vdW-DF-cx predicts that monoclinic K3Cu2AgC6 in C2/m, monoclinic (remark: doubtful: it includes the strain energy of another functional's geometry) has an energy of mixing from KCuC2 and KAgC2 in the P4/mmm structure of 0.967 meV/atom.